chalcopyrite silver aluminum diselenide by r²SCAN => E_form -0.74 eV/atom
PbYO (P4/nmm) by r²SCAN => E_form -2.33 eV/atom
PbAs2O6 (P-31m) by r²SCAN => E_form -1.39 eV/atom
HfTeSe (P3m1) by optB86b-vdW => E_form -1.07 eV/atom